DFT results

crystal, symmetry, functional, remark, ΔH_mix relative to CsAgHgSe₂ (I4̄m2) and CsAgZnSe₂ (I4̄m2) [meV/atom]
Cs₂Ag₂ZnHgSe₄, C222, r²SCAN+D3(BJ)-ATM, doubtful: the cell and its end members may not have kept one structure, -10.95